DFT results

lithium selenide (Li2Se) in No. 71, Zn substitutional on Li, 6.25% Zn-doped, under +0.5% (110) epitaxial strain by WC (remark: doubtful) → total spin moment m_s of the cell 0.013 μB, largest atomic spin magnetic moment 0.003 μB
sphalerite-type cadmium selenide, (110) facet, 8.8 Å slab by DFT (PBE) → IP 5.72 eV; vs observed: CdSe (phase not stated): ionisation energy = 6.62 eV (single crystal, (110) face, 1x1 surface)
Y2ScAlN4 in No. 166, O substitutional on N (next to 3 Al and 3 Y), 1 out of 16 by MACE-MPA-0 (machine-learned potential) → substitutional energy -3.20 eV
ScInN2 in No. 123, (110) facet, 9.1 Å slab by DFT (PBE) (remark: doubtful: the gap is so narrow that the bands may be crossed or inverted) → calculated bandgap 0.11 eV
rock-salt ZrN in Fm-3m, (001) surface, 9.1 Å film by BLYP (remark: doubtful: it includes the strain energy of another functional's geometry) → γ_surf 1.08 J/m2
Cd3HgSe4 in No. 215, neutral antisite Cd on the Hg sublattice, 32-atom simulation cell, with respect to the elemental phases by PET-OMAD-S (machine-learned potential) → formation energy -0.75 eV
AlB2P3 in Cmc21 by DFT (PBE) → lattice parameter along the a axis 10.32 angstrom, b-axis lattice constant 5.955 angstrom, c lattice constant 5.613 angstrom
ZnCdAl4O8 in No. 216 by DFT (PBE) → heat of formation -2.52 eV/atom
In2GaAlSb4 in Pmm2 by DFT-LDA → lattice parameter along the a axis 4.439 angstrom, b-axis lattice constant 8.880 angstrom, c lattice constant 6.265 angstrom, theoretical density 5.469 g/cm^3, nearest-neighbor distance averaged over all atoms 2.684 angstrom, mean interatomic distance between antimony and its 4 nearest neighbouring atoms 2.718 angstrom
fluorite-type platinum dialuminide, (110) facet, 8.3 Å slab by DFT (PBEsol) → γ_surf 1.50 J/m2
TiMoN in No. 74, (100) facet, 8.3 Å slab by DFT (PBEsol) → nearest-neighbor distance averaged over all atoms 2.010 angstrom, film thickness measured between the outermost atomic centers 6.476 angstrom, shortest interatomic distance 1.923 angstrom
Hf3TaC4 in No. 166, Cl substitutional on C (next to 6 Hf), 1 out of 16 by DFT (PBE) → DOS within ~0.4 eV of E_F 0.242 states/eV per atom
WMo3S6Se2 in No. 156, neutral Se vacancy defect (next to 3 W), 36-atom simulation cell by PBE+D3(BJ) → mean radial shift ⟨Δr⟩ of the defect's first neighbours (negative if inward) -0.060 angstrom, largest displacement of a host atom 0.069 angstrom
zinc blende aluminum phosphide, neutral P vacancy defect, Al-rich environment, 54 atoms per supercell by DFT (PBE) (remark: doubtful) → formation energy 2.85 eV
MgCdZn2O4 in No. 8, (010) facet, 8.3 Å slab by DFT (PBEsol) → calculated bandgap 1.29 eV
Sc2InN3 in Immm, S substituting for N (site 1 of 2), 1 in 15 by MACE-MPA-0 (machine-learned potential) → substitutional energy 0.92 eV
Ga2AlAsSb2 in No. 156 by PET-OMat-S (machine-learned potential) → bulk modulus B 49 GPa
MgSn2Br6 in No. 162, (10-10) facet, 6.1 Å slab by DFT-LDA → nearest-neighbor distance averaged over all atoms 2.666 angstrom, film thickness measured between the outermost atomic centers 3.974 angstrom, shortest interatomic distance 2.605 angstrom
Ca2SiCO6 in R32, Mg substituting for Ca, 1 in 8 by DFT (r2SCAN) → substitutional energy 1.40 eV
TiSn2SiO8 in P3m1 by DFT (PBE) → m_h* (harmonic average over directions) 3.060 m0
TiNb3C2N2 in No. 187, (11-20) facet, 6.1 Å slab by DFT (r2SCAN) → DOS within ~0.2 eV of E_F 0.417 states/eV per atom
Al5GaNP2As3 in No. 8, neutral antisite P on the As sublattice (site 2 of 3), 36-atom simulation cell, with respect to the elemental phases by DFT (r2SCAN) → formation energy -0.27 eV
GeSi2 in C2/m, neutral Ge vacancy, under -3% of biaxial strain in the (001) plane ({311} on the underlying cubic axes), 36-atom cell, Ge-rich by PBE+D3(BJ) (remark: doubtful: it includes the strain energy of another functional's geometry) → formation energy 2.46 eV
TaWS3Se in No. 156, Sb substitutional on S (site 2 of 3), 1 out of 12 by DFT-LDA (remark: doubtful) → DOS within ~0.4 eV of E_F 0.462 states/eV per atom
ZrTi3O8 in No. 65, (100) facet, 9.9 Å slab by r2SCAN+rVV10 → electron affinity 5.74 eV
Li4RhH4 in I4/m, (001) surface, 8.0 Å film by PET-MAD-S 1.6 (machine-learned potential) → γ_surf 0.64 J/m2
Pt3PdGeSi3 in No. 6 by SevenNet-0 (machine-learned potential) → heat of formation -0.62 eV/atom
Ge3Si3N8 in No. 6, neutral Ge vacancy defect (site 2 of 3), 28-atom simulation cell by DFT (PBEsol) → total spin moment m_s of the cell 3.993 μB
lead selenide (PbSe), thin (001)-oriented layer, thickness ≈ 9 Å, Sr substituted for the outermost Pb by revPBE → calculated bandgap 1.34 eV
Al6As2PSb3 in No. 157 by DFT (PBE) → heat of formation -0.31 eV/atom
full-Heusler TiAlRu2 by r2SCAN+rVV10 (remark: doubtful) → DOS within ~0.4 eV of E_F 0.713 states/eV per atom
orthorhombic palladium disulfide, isolated sheet, number of layers: 1 by optB88-vdW → electron affinity 4.64 eV